(100)-oriented Si slab with a 2×1 reconstruction and every dimer atom singly terminated by F, one impact of a neutral 5 eV H atom, incident along the normal, on a line that passes 1.31 Å from Si 2.5 Å below the top and 0.63 Å from Si 3.9 Å below the top, slab at 0 K, depths below the host's highest atom, negative above it by r2SCAN molecular dynamics (remark: one trajectory, not a mean) → projectile–nearest-atom separation at 0.3 fs 2.86 Å, projectile–nearest-atom separation at 2.3 fs 2.47 Å, projectile–nearest-atom separation at 4.4 fs 2.20 Å, projectile–nearest-atom separation at 6.4 fs 2.09 Å, projectile–nearest-atom separation at 8.5 fs 2.18 Å, projectile–nearest-atom separation at 10.5 fs 2.44 Å
W(110) without adsorbates, one impact of a neutral 15 eV Ar atom, arriving at 90° to the surface plane, directed at a point 0.1 Å from the center of the broadest gap among the uppermost atoms, line of approach 1.57 and 1.73 Å from two top tungsten atoms, target at 0 K, depths beneath the host's outermost atom, negative toward the vacuum by r2SCAN molecular dynamics (remark: one trajectory, not a mean) → projectile–nearest-atom separation at 1.3 fs 4.29 Å, projectile–nearest-atom separation at 8.9 fs 3.69 Å, projectile–nearest-atom separation at 16.6 fs 3.11 Å, projectile–nearest-atom separation at 24.5 fs 2.58 Å, projectile–nearest-atom separation at 33 fs 2.12 Å, projectile–nearest-atom separation at 44.5 fs 1.91 Å
Pt(111) without adsorbates, one impact of a neutral 14.3 eV Xe atom, 45° off normal, 0 K slab, initial line of flight 1.69 and 0.41 Å from two Pt atoms of the top layer, depth z positive into the slab from the outermost host atom by r2SCAN molecular dynamics (remark: one trajectory, not a mean) → projectile–nearest-atom separation at 77.5 fs 2.09 Å, projectile–nearest-atom separation at 91.4 fs 2.32 Å, projectile–nearest-atom separation at 128.8 fs 2.37 Å, projectile–nearest-atom separation at 165.8 fs 3.41 Å, projectile–nearest-atom separation at 202.2 fs 3.93 Å, projectile–nearest-atom separation at 238.6 fs 4.53 Å